Simulation summary

Cu2PbSe2Te in Imm2
functional: PET-MAD-S 1.6 (machine-learned potential)
formation enthalpy: -0.22 eV per atom

Ba4MgZn3Al2 in Cm, No. 8
functional: DFT-LDA
formation enthalpy: -0.17 eV per atom

Pd5AuAg2 in P2/m, No. 10
functional: PET-OMat-S (machine-learned potential)
formation enthalpy: -0.06 eV per atom

Ta2Fe2Ir3Rh in Fmmm, No. 69
functional: r2SCAN meta-GGA
formation enthalpy: -0.50 eV per atom